Computed values

beta-Si₃N₄ in P6₃/m, No. 176, arsenic-for-silicon substitution, charge -2, spin 1/2, about C1 symmetry, nucleus: N with 2 Si at 1.64 Å, 2.46 Å from the atom with the most spin
functional: r2SCAN on HSE06 geometries
remark: this charge is never the stable one
quadrupole coupling eQVzz/h of ¹⁴N: -1.47 MHz
net spin on the atom (in its Voronoi cell): 0.135 electrons